At the HSE06 ΔSCF on r2SCAN geometries level, an O atom (of a hydroxyl; neighbours Zn at 1.98 Å (which has 4 O), Zn at 2.03 Å (4 O), In at 2.31 Å (4 O); H at 1.000 Å; 1.0 Å from the defect) at interstitial H (charge -1; as a hydroxyl; nearest metals Zn at 2.5 Å, Ga at 2.6 Å, Zn at 2.6 Å, Ga at 2.8 Å and In at 2.8 Å) in amorphous InGaZnO4 cooled from the melt at 270 K/ps (remark: a learned potential made the glass; it may ionize in a larger cell; metals trap two of the electrons, and in HSE06 such forms are almost never as stable as charge +1; without the cell's charged background, about 0.2 eV higher per unit of positive charge) shows a ΔBE(O 1s) relative to the O mean in the defect-free film of 0.71 eV.
At the r2SCAN+rVV10 level, the etch step (*Si)2(*SiCl)SiCl + Cl(g) → (*Si)(*SiCl)SiCl2 + *Si• (Cl• breaking the Si-Si back bond) on Si(100)-(2×1):Cl with one Cl on each dimer atom (simulation cell with a 1.18 nm² cross-section parallel to the surface) (remark: its electronic state is in doubt; other bonds change too; without the halogen atom's spin-orbit coupling) shows a difference in zero-point vibrational energy between the product and the separated reactants of 0.02 eV.
According to RPBE, Co(0001) with adsorbed B2H6 and no other surface species or termination layer (coverage 1.19 per nm², reacted: split into B2H5 (on Co) and H (on Co), 2 B-H bonds opened) has a shortest bond length between an B atom of the adsorbate and an Co atom of the surface of 2.10 Å.
According to r2SCAN+rVV10, W on free-standing graphene with a quadruple vacancy formed by removing one C and its three nearest neighbours (where the adatom comes to rest) (remark: this method missed its lab check) has a d⊥ from the sheet mid-plane of 0.00 Å.
According to PBE0-D3(BJ) on r2SCAN+rVV10 geometries, the reaction Si-N + NH3 → Si-NH2 + H-N of one molecule with one Si-N bond in a-Si3N4 (one representative bond, d(Si–N) = 1.74 Å, forming ∠Si–N–Si = 118° and 124°, attacked Si bound to 4 N, leaving N to 3 Si) (remark: a learned potential made the glass; the highest of 2 saddles; the attacked bond doesn't fully break; a higher saddle may lie on the way) has a calculated zone-center band gap of the transition-state supercell of 4.83 eV.
According to PBEsol on HSE06 geometries, C on N's site next to a vacancy of O in Si2N2O (Cmc21) (charge 0, spin 1/2, about C1 symmetry) has a total spin-up minus spin-down population of the C atoms of 0.71 electrons, a total spin-up minus spin-down population of the N atoms of 0.15 electrons, a total spin-up minus spin-down population of the O atoms of 0.05 electrons and a total spin-up minus spin-down population of the Si atoms of 0.09 electrons.
According to harmonic transition-state theory on r2SCAN+rVV10//rev-vdW-DF2, H atom transfer from adsorbed CNH to the Si-terminated (112) surface of tetragonal WSi2, leaving CN* (remark: the same calculation in rev-vdW-DF2 missed its lab check on barriers) has a common logarithm of the rate constant of the back reaction in s⁻¹ per site, at 300 °C and unit coverages of -0.2.
At the r2SCAN+rVV10 level, ZrCp(NMe2)3 adsorbed on θ-TaN(0001), with a full layer of NH in the places of the next N (molecular adsorbate, areal density 1.12 nm⁻²) (remark: an idealized termination) shows a minimum nonbonded H(ads)···H(surf) distance of 2.02 Å, a largest change in Zr-C bond length on adsorption of -0.048 Å, a largest change in Zr-N bond length on adsorption of 0.029 Å and a largest change in C-H bond length on adsorption of 0.015 Å.
According to r2SCAN ΔSCF on r2SCAN+rVV10 geometries, an O atom (in Cl2HHfO; bonded to H and Hf, and to Hf of the surface) of the adsorbed product of the step O-HfCl3* + H2O → O-HfCl2(OH)* + HCl (earlier: HfCl4 binds at O-H and loses Cl as HCl) on hydroxylated monoclinic HfO2 (-111) facet with 2.3 terminal OH and 2.3 μ-OH groups per nm² (surface coverage 0.76 nm⁻²) (remark: its lab check passed, but had no case like this; the product may have lower forms) has an O 1s BE (vs. E_vac of the adsorbate-free surface, one-point calibration to experiment) of 536.90 eV, an EB(O 1s) − EB(substrate O 1s) of 1.70 eV, an initial-state contribution to the O 1s core-level shift relative to the substrate peak of 0.66 eV and a final-state term of ΔEB(O 1s) relative to the substrate peak of 1.04 eV.
At the ωB97M(2)//PBE0-D3(BJ) level, the gas-phase reaction GeBr4 → GeBr3 + Br shows a BDE at 298 K of 303.5 kJ/mol.
At the rev-vdW-DF2 level, the reaction SiFI* → SiI* + F* on Si-terminated PtSi(011) (axes b < a < c) (remark: this method missed its lab check) shows a transition-state energy relative to the adsorbed reactant of 0.58 eV.
According to RPBE//r2SCAN+rVV10, the removal of one surface atom as MoBr4(g) on Br-covered Mo(110) at a coverage of 4.8 Br atoms/nm², starting from the clean surface (simulation cell with a 0.84 nm² cross-section parallel to the surface) (remark: not checked against measurements; an upper bound) has a lowest-energy removal cost among the sites examined, any ligands taken off the surface of 7.74 eV.
At the CCSD(T)//ωB97X-D3(BJ) level, the gas-phase dissociative ionization e⁻ + SnH2(PMe3) → SnH2⁺ (as loosely held pieces) + PMe3 + 2 e⁻ (remark: not checked against measurements) shows a thermochemical reaction threshold ΔE(0 K) of 8.90 eV.
According to binary-encounter-Bethe (BEB) theory on Hartree-Fock orbitals with an ωB97M-V threshold, gaseous VO(OH)2 (name: dihydroxooxovanadium) (remark: not checked against measurements; its ionization threshold is unsure; Hartree-Fock's electronic state may differ from DFT's) has a total electron-impact ionization cross section at 70 eV of 7.67 Å², a total electron-impact ionization cross section at 100 eV of 7.97 Å², a total electron-impact ionization cross section at 200 eV of 7.02 Å², a total electron-impact ionization cross section at 500 eV of 4.50 Å² and a total electron-impact ionization cross section at 1000 eV of 2.83 Å².
According to HSE06-D3(BJ)//r2SCAN+rVV10 with a ωB97M-V cluster correction, the etch step (*O)SiF3 + HF(g) + NH3(g) → *OH + NH3(g) + SiF4(g) (HF breaking the last Si-O back bond, with NH3 as the proton's relay; once the site has reacted with 1 HF) on a-SiO2 with 4.1 F atoms/nm² (initial coordination shell of the reacting Si: 3 F at 1.56, 1.57 and 1.57 Å plus 1 O at 1.61 Å, scissile bond 1.61 Å, supercell area 1.45 nm²) (remark: r2SCAN+rVV10 missed its lab check on barriers; a barrierless path may exist; a higher saddle may lie on the way; one patch of a glass that a learned potential made; one site of one small amorphous model; the saddle covers only a later part of the step; the surface is metastable, as it has a lower form) has a ΔE‡ measured from the separated reactants of -1.07 eV.
At the r2SCAN+rVV10 level, the band of the antisymmetric Si-Cl stretch of Cl bonded to Si (one mode per cell) at the reacting site after the step SiH2Cl2(g) → SiHCl2* + H* (at the two atoms of one dimer (bare Si and bare Si)) on clean Si0.25Ge0.75(001)-2×1 (cell covering 2.5 square nanometres) (remark: the product may have lower forms) shows a harmonic vibrational frequency of 560 cm-1.